DFT results

amorphous Cu58Si28P14 by r2SCAN (remark: a learned potential made the glass; this method failed its lab check) => total thermal conductivity at 300 K 3.90 W/(m K), electronic thermal conductivity at 300 K 3.43 W/(m K), vibrational thermal conductivity at 300 K 0.46 W/(m K)
amorphous Si0.94Ti0.06O1.607N0.262 by r2SCAN (remark: a learned potential made the glass) => formation energy -2.601 eV/atom
amorphous 64.9TiO2·23.6La2O3·11.5Nb2O5 by r2SCAN (remark: a learned potential made the glass) => static dielectric constant 25.750
amorphous Ge29As14Sb6Te51 by r2SCAN with HSE06's shift (remark: a learned potential made the glass) => refractive index at 1550 nm 4.483
amorphous Ge36P7Se51S6 by r2SCAN+rVV10 (remark: a learned potential made the glass) => electronic dielectric constant 7.75, static dielectric constant 12.0
amorphous Hf90Al10 oxynitride with 14% N by r2SCAN+rVV10 (remark: a learned potential made the glass) => electronic dielectric constant 4.65, static dielectric constant 20.1
amorphous Ge46Si17Se27Te10 by r2SCAN+rVV10 (remark: a learned potential made the glass) => harmonic heat capacity (500 K) 0.335 J/(g K), harmonic heat capacity (600 K) 0.338 J/(g K)
amorphous 37.8Ta2O5·42.5TiO2·19.7La2O3 by r2SCAN+rVV10 (remark: a learned potential made the glass; this method failed its lab check; its conductivities tend to be low) => Allen-Feldman thermal conductivity at 300 K 0.736 W/(m K), thermal diffusivity at 300 K 0.322 mm²/s